{"formula": "NiWTi2", "sg": "Cmmm", "xc": "DFT-PBEsol", "bulk modulus B_0 [GPa]": 184}
{"formula": "ordered InP0.5Sb0.5", "sg": "C2", "xc": "PET-OMat-S+D3(BJ) (machine-learned potential)", "bulk modulus B_0 [GPa]": 50}
{"formula": "Ni3Te2Se4", "sg": "C2/m", "xc": "DFT-PBEsol", "bulk modulus B_0 [GPa]": 98}
{"formula": "In6Y2La", "sg": "P6/mmm", "xc": "PET-OMAD-S (machine-learned potential)", "bulk modulus B_0 [GPa]": 56}
{"formula": "ZnCaP", "sg": "C2/m", "xc": "PET-OMat-S (machine-learned potential)", "bulk modulus B_0 [GPa]": 56}
{"formula": "CoPtNi2Al4", "sg": "P4mm", "xc": "DFT-PBEsol", "bulk modulus B_0 [GPa]": 183}
{"formula": "ordered Hf0.5Zr0.5N", "sg": "Pmmn", "xc": "DFT-PBEsol", "bulk modulus B_0 [GPa]": 271}
{"formula": "In4B4P2SbAs5", "sg": "I-42m", "xc": "PET-OMAD-S (machine-learned potential)", "bulk modulus B_0 [GPa]": 81}
{"formula": "orthorhombic PdSi", "xc": "MACE-MPA-0 (machine-learned potential)", "bulk modulus B_0 [GPa]": 145}
{"formula": "Be2Sn2PbCdSe6", "sg": "Pm", "xc": "PET-OMat-S (machine-learned potential)", "bulk modulus B_0 [GPa]": 28}
{"formula": "Ga4AlZn3", "sg": "R-3m", "xc": "DFT-r2SCAN", "remark": "doubtful: the k-mesh, or the interpolation on it, may be too coarse", "bulk modulus B_0 [GPa]": 61}
{"formula": "Ga5In2P3Sb4", "sg": "R3m", "xc": "PET-MAD-S 1.6 (machine-learned potential)", "bulk modulus B_0 [GPa]": 57}
{"formula": "Pb4IrCo3Nb4", "sg": "P-43m", "xc": "DFT-PBEsol", "bulk modulus B_0 [GPa]": 162}
{"formula": "Pt9TiZr2", "sg": "P-3m1", "xc": "MACE-MPA-0 (machine-learned potential)", "bulk modulus B_0 [GPa]": 241}
{"formula": "Al5NiRh2Ru2", "sg": "P4mm", "xc": "DFT-PBEsol", "bulk modulus B_0 [GPa]": 206}
{"formula": "Cu3Pt2", "sg": "P4/mmm", "xc": "DFT-HSE06", "bulk modulus B_0 [GPa]": 177}